Simulation summary

r²SCAN+rVV10 predicts that TiBi4 (P4/mcc) has a {001} Wulff area fraction of 0.0 %.
RPBE predicts that the (10-12) surface of YHf2N3 (P-3m1) has a RPBE molecular adsorption energy of H2O of -0.48 eV.
r²SCAN+rVV10 gives NaPb31Se32 (Pm-3m) a K0 of 54 GPa.
HSE06 predicts that Mg2HgTe3 (Cmc21) has a calculated energy band gap of 2.13 eV.